DFT results

DFT (r2SCAN) gives a Zn atom (bonded to 5 O; 3.93 Å from the defect) at interstitial H (charge -1; as a hydroxyl; nearest metals In at 2.3 Å, Ga at 2.5 Å, In at 2.5 Å, Ga at 2.8 Å and Zn at 3.0 Å) in InGaZnO$_4$ (amorphous, quench rate = 3 K/ps) (remark: not checked against measurements; a learned potential made the glass; metals trap two of the electrons, and in HSE06 such forms are almost never as stable as charge +1; without the cell's charged background, about 0.2 eV higher per unit of positive charge; with the core hole its sign may differ) an initial-state contribution to the Zn 1s binding energy shift from the average over Zn atoms in the defect-free film of -0.17 eV and a ΔE$_B$(Zn 1s, initial state) with respect to the same site in the defect-free cell of 0.01 eV.